Calculated properties

At the DFT (LDA) level, a Bi_Mo center in ordered W0.5Mo0.5Se2 [No. 187] (1 out of 4) (remark: doubtful: it includes the strain energy of another functional's geometry) shows an energy of substitution of 5.42 eV.
At the DFT (PBEsol) level, a Hf_Ti center in C54 titanium disilicide [No. 70] (1 out of 12) shows an energy of substitution of 0.37 eV.
At the DFT (r2SCAN) level, Li substituting for Mg (4-fold site) in Mg2AlN2I [I-4m2] (1 in 10) shows an energy of substitution of 2.24 eV.
According to r2SCAN+rVV10, a Fe_W center (next to 4 S and 2 Se) in ordered WS1.5Se0.5 [No. 12] (1 out of 8) (remark: doubtful: it includes the strain energy of another functional's geometry) has an energy of substitution of 2.79 eV.
At the DFT (PBEsol) level, a Nb_Hf center in t-hafnium oxide (1 out of 8) (remark: doubtful: it includes the strain energy of another functional's geometry) shows an energy of substitution of 3.64 eV.
At the AM05 level, a Ga_Re center in HgReO3 [No. 221] (1 out of 8) (remark: doubtful: it includes the strain energy of another functional's geometry) shows an energy of substitution of -0.86 eV.
At the DFT (PBEsol) level, an Ag_Ru center in RuIr [No. 166] (1 out of 16) shows an energy of substitution of 1.42 eV.
According to PBE+D3, a C_As center (site 4 of 4) in Al3BAs4 [No. 156] (1 out of 16) (remark: doubtful: it includes the strain energy of another functional's geometry) has an energy of substitution of 0.97 eV.
At the DFT (r2SCAN) level, As substituting for Ge in Si2CGe [P3m1] (1 in 9) (remark: doubtful: it includes the strain energy of another functional's geometry) shows an energy of substitution of 0.06 eV.
At the DFT (PBEsol) level, Re substituting for Mo in HfZrWMo3 [R3m] (1 in 12) shows an energy of substitution of -0.46 eV.
At the PET-MAD-S 1.6 (machine-learned potential) level, Ge substituting for Si (next to 4 Al, 1 Si and 5 W) in W2AlSi3 [P4mm] (1 in 12) shows an energy of substitution of 0.63 eV.
According to DFT (PBEsol), a Cl_Se center in chalcopyrite copper aluminum diselenide (1 out of 16) has an energy of substitution of 1.30 eV.
According to DFT (PBE), a Ga_Zn center in ordered Mg0.5Zn0.5Se [No. 166] (1 out of 7) has an energy of substitution of 0.19 eV.
At the DFT (LDA) level, Hg substituting for In in In3ScAl2N6 [P31m] (1 in 9) (remark: doubtful: it includes the strain energy of another functional's geometry) shows an energy of substitution of 3.30 eV.
At the rSCAN level, a Sb_Sn center (3-fold site) in Ge2Si3C3Sn2 [No. 156] (1 out of 6) (remark: doubtful: it includes the strain energy of another functional's geometry) shows an energy of substitution of 1.59 eV.
According to PET-OMat-S (machine-learned potential), a W_Hf center in HfZr2CN2 [No. 107] (1 out of 5) has an energy of substitution of 3.47 eV.
At the DFT (PBE) level, a Bi_Se center (site 1 of 4) in ordered W0.5Mo0.5SSe [No. 156] (1 out of 12) (remark: doubtful: it includes the strain energy of another functional's geometry) shows an energy of substitution of 2.05 eV.
According to PET-OMat-S (machine-learned potential), a Si_In center (4-fold site) in In2CS [No. 160] (1 out of 26) has an energy of substitution of -0.13 eV.
At the DFT (PBE) level, an O_N center (site 2 of 4) in YScAl4N6 [No. 8] (1 out of 18) (remark: doubtful: it includes the strain energy of another functional's geometry) shows an energy of substitution of -1.41 eV.
According to DFT (PBE), As substituting for Ge (site 4 of 4) in Ge4Si [C2/m] (1 in 24) (remark: doubtful) has an energy of substitution of 0.42 eV.
At the SevenNet-l3i5 (machine-learned potential) level, a N_O center (site 1 of 2) in SrCa2Cu3O6 [No. 10] (1 out of 12) shows an energy of substitution of 4.08 eV.
At the DFT (PBEsol) level, a Sb_Se center in ordered MnS0.5Se0.5 [No. 166] (1 out of 7) shows an energy of substitution of 1.92 eV.
According to DFT (r2SCAN), a Ti_Nb center in rhombohedral potassium niobate (1 out of 7) (remark: doubtful: it includes the strain energy of another functional's geometry) has an energy of substitution of 1.22 eV.
At the DFT (LDA) level, a Pd_Pt center in ZrPtSi [No. 62] (1 out of 8) (remark: doubtful: it includes the strain energy of another functional's geometry) shows an energy of substitution of 0.40 eV.
According to AM05, a S_Se center in AgSnSe2 (silver tin diselenide) [No. 166] (1 out of 14) (remark: doubtful: it includes the strain energy of another functional's geometry) has an energy of substitution of 0.11 eV.
According to RPBE, O substituting for C in HfMoC [P3m1] (1 in 9) (remark: doubtful: it includes the strain energy of another functional's geometry) has an energy of substitution of -1.89 eV.
At the PBE+D3(BJ) level, Bi substituting for Se (site 1 of 3) in W3MoS5Se3 [Cm] (1 in 6) shows an energy of substitution of 2.30 eV.
According to DFT (PBEsol), a Sr_La center (6-fold site) in La3Ag4Sn4 [No. 12] (1 out of 9) has an energy of substitution of 0.58 eV.
At the PET-MAD-S 1.6 (machine-learned potential) level, an I_S center (site 3 of 4) in NbW2S4Se2 [No. 8] (1 out of 12) (remark: doubtful: it includes the strain energy of another functional's geometry) shows an energy of substitution of 1.42 eV.
At the PBE+D3 level, a B_C center (next to 3 Si and 1 Sn) in ordered SnSi1.5Ge0.5C2 [No. 156] (1 out of 16) (remark: doubtful: it includes the strain energy of another functional's geometry) shows an energy of substitution of -1.49 eV.
According to MACE-MPA-0+D3(BJ) (machine-learned potential), Zr substituting for In (site 1 of 2) in Y2Sc3In2N7 [Imm2] (1 in 4) has an energy of substitution of -4.49 eV.
At the DFT (PBEsol) level, a N_O center in rutile-type rhodium dioxide (1 out of 16) (remark: doubtful: it includes the strain energy of another functional's geometry) shows an energy of substitution of 1.97 eV.